DFT results

- CuPb2O2BrCl (space group Cm): r2SCAN+rVV10 mean electron effective mass 1.80 electron masses
- magnesium selenate (space group Cmcm): r²SCAN mean electron effective mass 0.53 electron masses
- TaMn2Li3S6 (space group C2/m): r²SCAN mean electron effective mass 0.99 electron masses
- TcRb2I2Cl4 (space group I4/mmm): r2SCAN+rVV10 mean electron effective mass 6.80 electron masses
- CsSmS2 (space group R-3m): r2SCAN+rVV10 mean electron effective mass 0.49 electron masses
- NbCr3Ag2S8 (space group P2/m): r²SCAN mean electron effective mass 0.99 electron masses
- K2HI2O6Cl (space group Pca2_1): r²SCAN mean electron effective mass 1.00 electron masses
- MgBiSe2I (space group C2/m): r2SCAN+rVV10 mean electron effective mass 0.37 electron masses
- UYRa2O6 (space group I4/m): r2SCAN+U mean electron effective mass 4.20 electron masses
- Lu4Hf3O12 (space group P-1): r²SCAN mean electron effective mass 1.40 electron masses
- manganese monosulfide (space group Amm2): r²SCAN mean electron effective mass 0.95 electron masses
- PaCo2Rb3O6 (space group C2/m): r2SCAN+U mean electron effective mass 8.50 electron masses
- TlMgSbCl6 (space group P312): r2SCAN+rVV10 mean electron effective mass 1.10 electron masses
- CuCdAsO5H (space group Pnma): r²SCAN mean electron effective mass 7.50 electron masses
- OsCs2OCl5 (space group I4mm): r2SCAN+rVV10 mean electron effective mass 20.00 electron masses
- antiferroelectric orthorhombic sodium metaniobate (space group Pbcm): r²SCAN mean electron effective mass 0.64 electron masses
- CoLi8O6 (space group P6_3cm): r2SCAN+U mean electron effective mass 41.00 electron masses
- Sr2Bi2O2S3 (space group C2/m): r²SCAN mean electron effective mass 0.45 electron masses
- CaIn2SnO6 (space group R3): r²SCAN mean electron effective mass 0.27 electron masses
- In5Br3Cl2 (space group C2/m): r2SCAN+rVV10 mean electron effective mass 0.19 electron masses
- Cs4H2S (space group I-42d): r2SCAN+rVV10 mean electron effective mass 0.89 electron masses
- C14H18 (space group P21/c): r2SCAN+rVV10 mean electron effective mass 1.70 electron masses
- YTlP2Se6 (space group P2_1): r2SCAN+rVV10 mean electron effective mass 1.50 electron masses
- K2Fe2O9As2 (space group Pnma): r2SCAN+U mean electron effective mass 2.70 electron masses